Simulation summary

1. PdFe₂Mn [No. 123]: r2SCAN density 8.55 g/cm³, energy above competing phases 19 meV/atom, cohesive energy 4.42 eV/atom, states at Fermi level 0.43 per eV per atom
2. B₁₄C [No. 1]: SCAN density 2.48 g/cm³
3. GaIn₂Hf₃ [No. 57]: r2SCAN density 11.19 g/cm³, energy above competing phases 36 meV/atom, cohesive energy 4.79 eV/atom, states at Fermi level 0.45 per eV per atom
4. Zn₃CaS₄ [No. 36]: r2SCAN density 3.67 g/cm³, energy above competing phases 83 meV/atom, cohesive energy 3.56 eV/atom
5. LaBi2ScO6 [P-1]: r²SCAN+rVV10 density 7.37 g/cm³, energy above competing phases 27 meV/atom, cohesive energy 5.66 eV/atom
6. Cu₄MnC₂S₂ [No. 111]: r²SCAN+rVV10 density 5.10 g/cm³, energy above competing phases 315 meV/atom, cohesive energy 4.62 eV/atom, states at Fermi level 0.37 per eV per atom
7. ReMn₂O₆ [No. 162]: r2SCAN density 7.31 g/cm³, cohesive energy 5.33 eV/atom, states at Fermi level 0.33 per eV per atom
8. WNi3Cu2 [C2/m]: r2SCAN density 11.65 g/cm³, energy above competing phases 14 meV/atom, cohesive energy 4.98 eV/atom, states at Fermi level 0.40 per eV per atom
9. SrTiInSi2 [P4/nmm]: r2SCAN density 4.60 g/cm³, energy above competing phases 309 meV/atom, cohesive energy 3.97 eV/atom, states at Fermi level 0.23 per eV per atom
10. Ga2Si [P-1]: r2SCAN density 4.59 g/cm³, energy above competing phases 115 meV/atom, cohesive energy 3.33 eV/atom, states at Fermi level 0.17 per eV per atom
11. VMgSe₂ [No. 51]: r²SCAN+rVV10 density 5.02 g/cm³, energy above competing phases 22 meV/atom, cohesive energy 4.28 eV/atom
12. Mn₃S₄ [No. 65]: r²SCAN+rVV10 density 3.92 g/cm³, cohesive energy 4.20 eV/atom, states at Fermi level 0.385 per eV per atom
13. alumina [No. 87]: r2SCAN density 2.69 g/cm³, energy above competing phases 176 meV/atom, cohesive energy 6.27 eV/atom; vs measured: Al2O3 (corundum, R-3c): density 3.98 g/cm³; Al2O3 (phase not stated): cohesive energy 3077 kJ/mol (atomization enthalpy at 298 K, from tabulated formation and atomization enthalpies, thermochemical cycle)
14. Ru₂ZrO₅ [No. 62]: r2SCAN density 7.41 g/cm³, energy above competing phases 100 meV/atom, cohesive energy 6.04 eV/atom
15. tantalum dinitride [No. 12]: r²SCAN+rVV10 density 10.06 g/cm³, energy above competing phases 72 meV/atom, cohesive energy 7.08 eV/atom
16. Cu₅Ag₄O₁₀ [No. 10]: r2SCAN density 6.32 g/cm³, energy above competing phases 46 meV/atom, cohesive energy 3.59 eV/atom, states at Fermi level 0.42 per eV per atom